Calculated properties

C₆H₅FN₂ [P1̄, No. 2] / rVV10 (remark: doubtful) / reciprocal of the direction-averaged inverse hole effective mass 4.380 m0
Ba2PbTe3 [P-3m1], -2% biaxial strain in the (0001) plane / r²SCAN / reciprocal of the direction-averaged inverse hole effective mass 0.651 m0 / strain energy 5.250 meV atom⁻¹ / average in-plane stress (tensile positive) -0.999 GPa
ordered Sn₀.₇₅Ge₀.₂₅O₂ [Pmmm, No. 47], +1% biaxial strain in the (010) plane / mBJ / reciprocal of the direction-averaged inverse hole effective mass 2.137 m0
C10H5ClO3 [P-1], at 6 GPa / r2SCAN+D3(BJ)-ATM (remark: doubtful) / reciprocal of the direction-averaged inverse hole effective mass 6.651 m0
Ba₂AlGaSn₂H₂ [P3m1, No. 156], +0.75% uniaxial strain along [0001] / r²SCAN / reciprocal of the direction-averaged inverse hole effective mass 0.126 m0 / strain energy 0.164 meV atom⁻¹ / longitudinal stress in uniaxial tension (+) or compression (−) 0.385 GPa
orthorhombic Ta₃N₅, +6.75% shear strain between [001] and [010] / GGA-PBEsol (remark: doubtful) / reciprocal of the direction-averaged inverse hole effective mass 0.575 m0
C₂₈H₂₂O₂S₄ [P2₁/c, No. 14], at 1 GPa / SCC-DFTB+LJ (tight binding) / reciprocal of the direction-averaged inverse hole effective mass 3.179 m0
SiBr₄ [C2/c, No. 15] / rev-vdW-DF2 (remark: doubtful) / reciprocal of the direction-averaged inverse hole effective mass 2.478 m0
C₄H₁₀N₄O₂ [P2₁/c, No. 14], +3.6% shear strain between [010] and [001] / r2SCAN+D3(BJ) (remark: doubtful) / reciprocal of the direction-averaged inverse hole effective mass 5.810 m0
HfSiO₄ [I4₁/amd, No. 141], +1.5% uniaxial strain along [110] / GGA-PBEsol / reciprocal of the direction-averaged inverse hole effective mass 2.237 m0 / strain energy 1.166 meV atom⁻¹ / longitudinal stress in uniaxial tension (+) or compression (−) 2.467 GPa
monoclinic CBr4 [C2/c], at 8 GPa / LDA (remark: doubtful) / reciprocal of the direction-averaged inverse hole effective mass 0.921 m0
C₄H₄Cl₂HgN₂O [P2₁/c, No. 14], at 1.5 GPa / rVV10 (remark: doubtful) / reciprocal of the direction-averaged inverse hole effective mass 6.990 m0
Cd₃Mg₃S₄Se₂ [C2/m, No. 12] / r²SCAN (remark: doubtful) / reciprocal of the direction-averaged inverse hole effective mass 0.658 m0
Ge₅Si₂ [R3m, No. 160], at 1.5 GPa / LAK / reciprocal of the direction-averaged inverse hole effective mass 0.142 m0
C₂₀H₁₆Cl₄Cu₄As₄ [P1̄, No. 2] / r2SCAN+rVV10 (remark: doubtful) / reciprocal of the direction-averaged inverse hole effective mass 6.661 m0
SrB₂PtO₆ [R3̄, No. 148], -3.6% biaxial strain in the (0001) plane / r²SCAN / reciprocal of the direction-averaged inverse hole effective mass 2.416 m0 / average in-plane stress (tensile positive) -8.359 GPa
cubic perovskite BaZrO₃, -2% biaxial strain in the (110) plane / vdW-DF-C09 / reciprocal of the direction-averaged inverse hole effective mass 1.206 m0 / strain energy 12.62 meV atom⁻¹ / average in-plane stress (tensile positive) -7.114 GPa
In2Al6P5As3 [P3m1] / LDA / reciprocal of the direction-averaged inverse hole effective mass 0.289 m0
SrMg₄O₅ [C2/m, No. 12], +4.5% biaxial strain in the (001) plane, other dimensions held / GGA-PBEsol / reciprocal of the direction-averaged inverse hole effective mass 0.831 m0 / strain energy 37.59 meV atom⁻¹ / average in-plane stress (tensile positive) 11.01 GPa
BaZrTi₂O₇ [C2, No. 5] / revTPSS (remark: doubtful) / reciprocal of the direction-averaged inverse hole effective mass 2.986 m0
K₃AsS₄ [I4̄3m, No. 217] / LDA / reciprocal of the direction-averaged inverse hole effective mass 1.289 m0
CaTl₂Se₂O₈ [R3̄m, No. 166] / r²SCAN (remark: doubtful: two programs disagree under PBEsol) / reciprocal of the direction-averaged inverse hole effective mass 1.879 m0
AuCl₃ [P2₁/c, No. 14], at 8 GPa / TM / reciprocal of the direction-averaged inverse hole effective mass 1.015 m0
YGaCl₆ [Fm3̄m, No. 225] / r²SCAN (remark: doubtful) / reciprocal of the direction-averaged inverse hole effective mass 1.558 m0